{"formula": "amorphous 1:4:1 indium-gallium-zinc oxide", "case": "O atom (bonded to 1 In and 2 Ga; 3.74 Å from the defect) at an O vacancy holding one H (charge +1; as H on metal; the missing O was bonded to 1 In and 2 Ga; nearest metals Ga at 2.1 Å, In at 2.5 Å, Ga at 2.6 Å, Ga at 3.2 Å and Ga at 3.4 Å)", "xc": "r2SCAN", "remark": "such values missed their lab check; a learned potential made the glass", "¹⁷O quadrupolar coupling constant C_Q [MHz]": 5.66, "quadrupolar asymmetry parameter ηQ": 0.16}